First-principles data

According to SevenNet-l3i5+D3(BJ) (machine-learned potential), a 2D form of InSbSeTe2 in R-3m, No. 166 (2 ML) has a cleavage energy Ecl of 0.43 J m-2.
At the PET-OMat-S (machine-learned potential) level, Hf incorporated on the Zr sublattice (site 2 of 2) in hexagonal Pt3Zr (1 out of 8) shows a substitution energy E_sub of -0.17 eV.